Calculated properties

the study of adsorption in BEEF-vdW (on RPBE's structures) predicts that the (1 0 0) orthorhombic Rh₂Bi surface in Pnma (slab: large) has a σ(E_ads) of OH from the BEEF-vdW ensemble of 0.16 eV, a σ(E_ads) of OOH from the BEEF-vdW ensemble of 0.29 eV and a BEEF-vdW ensemble standard deviation of E_ads(OH) − E_ads(OOH) of 0.16 eV.